First-principles data

the gas-phase ligand exchange Cu(iPr-amd) + Zn(C2H5)2 → Cu(C2H5) + Zn(iPr-amd)(C2H5), iPr-amd: N,N'-diisopropylacetamidinate / ωB97X-D3(BJ) / S(products) − S(reactants) at 298 K and 1 bar: -12.6 J/(mol K) / ΔZPVE from reactants to products: 0.5 kJ/mol